Calculated properties

rev-vdW-DF2 predicts that the reaction Ni(iPr-amd)* + H* → Ni* + HiPr-amd* on Ni/Si-terminated NiSi(010) (axes b < a < c) (HiPr-amd: N,N'-diisopropylacetamidine, iPr-amd: N,N'-diisopropylacetamidinate) has a length of the breaking Ni-N bond in the transition state of 3.40 Å, a d(N–H) at the transition state for the incipient bond of 1.40 Å, an imaginary frequency of the transition state (magnitude, rigid slab) of 963 cm-1, a Bader charge on the adsorbate in the transition state (net) of -0.84 e and a ZPE correction to E_a,fwd of -0.05 eV.